DFT results

At the r²SCAN level, the neutral point defect V(N) in orthorhombic NTi2Zn [Cmcm] shows a M_tot(with vacancy) − M_tot(pristine) of 0.89 μB.

At the r²SCAN level, the neutral point defect V(O) in tetragonal NiO6Sr2Ta [I4/m] shows a M_tot(with vacancy) − M_tot(pristine) of 2 μB.

According to r²SCAN, a neutral N vacancy in InTi7N8 [Fm-3m] has a M_tot(with vacancy) − M_tot(pristine) of 0.00 μB.

At the r²SCAN+rVV10 level, the neutral point defect V(Cu) in trigonal Cu2ScTe4Y [P3m1] shows a M_tot(with vacancy) − M_tot(pristine) of 0.00 μB.

At the PBEsol level, the neutral point defect V(Mg) in tetragonal AuMgZn2 [I4/mmm] shows a M_tot(with vacancy) − M_tot(pristine) of 0.00 μB.

At the r²SCAN level, a neutral O vacancy in Na2SiO3 [Cmc21] shows a M_tot(with vacancy) − M_tot(pristine) of 0.00 μB.

At the r²SCAN level, the neutral point defect V(Zr) in orthorhombic SnTe4Zr [Cmc21] shows a M_tot(with vacancy) − M_tot(pristine) of 0.00 μB.

At the r²SCAN+rVV10 level, the neutral point defect V(Tl) in monoclinic NdS3Tl3 [P21/m] (remark: 4f moments left out) shows a M_tot(with vacancy) − M_tot(pristine) of 0.00 μB.

According to r²SCAN, the neutral point defect V(O) in monoclinic Ca2NiO6Te [P21/c] has a M_tot(with vacancy) − M_tot(pristine) of 0.00 μB.

According to r²SCAN, the neutral point defect V(Hg) in monoclinic Cu2GeHgS3Se [Cm] has a M_tot(with vacancy) − M_tot(pristine) of 0.00 μB.

At the r²SCAN level, the neutral point defect V(O) in monoclinic BaInNdO4 [P21/c] (remark: 4f moments left out) shows a M_tot(with vacancy) − M_tot(pristine) of 0.00 μB.

At the r²SCAN level, the neutral point defect V(Se) in tetragonal SbScSe [P4/nmm] shows a M_tot(with vacancy) − M_tot(pristine) of 0.00 μB.

According to r²SCAN, the neutral point defect V(Ca) in orthorhombic Al3Ca2Pt4 [Cmce] has a M_tot(with vacancy) − M_tot(pristine) of 0.00 μB.

At the r²SCAN+rVV10 level, a neutral Sn vacancy in K2Pt2Sn [C2/c] shows a M_tot(with vacancy) − M_tot(pristine) of 0.00 μB.

At the r²SCAN level, the neutral point defect V(Al) in orthorhombic AlAuY [Pnma] shows a M_tot(with vacancy) − M_tot(pristine) of 0.00 μB.

According to r²SCAN+rVV10, the neutral point defect V(Te) in monoclinic PbTb2Te4 [P2/m] (remark: 4f moments left out) has a M_tot(with vacancy) − M_tot(pristine) of 0.00 μB.

At the r²SCAN level, the neutral point defect V(In) in Heusler Au2InSc shows a M_tot(with vacancy) − M_tot(pristine) of 0.00 μB.

At the r²SCAN level, the neutral point defect V(Ti) in rhombohedral Re3Sc2Ti [R-3m] shows a M_tot(with vacancy) − M_tot(pristine) of 0.00 μB.

According to r²SCAN, the neutral point defect V(Ca) in orthorhombic Ca2MgPd2 [Immm] has a M_tot(with vacancy) − M_tot(pristine) of 0.00 μB.

At the r²SCAN+rVV10 level, the neutral point defect V(Cd) in orthorhombic Cd2HgS2Se [Cmc21] shows a M_tot(with vacancy) − M_tot(pristine) of 0.00 μB.

According to r²SCAN+rVV10, the neutral point defect V(Cd) in orthorhombic AgCd2GaS2Se2 [Fmm2] (remark: unsure) has a M_tot(with vacancy) − M_tot(pristine) of 0.00 μB.

According to r²SCAN, the neutral point defect V(O) in monoclinic AgBiO8W2 [C2/m] has a M_tot(with vacancy) − M_tot(pristine) of 0.00 μB.

According to r²SCAN, the neutral point defect V(Se) in ullmannite-type BiIrSe has a M_tot(with vacancy) − M_tot(pristine) of 0.00 μB.

According to r²SCAN, a neutral Cd vacancy in Cd2ZnTe2Se [Cmc21] has a M_tot(with vacancy) − M_tot(pristine) of 0.00 μB.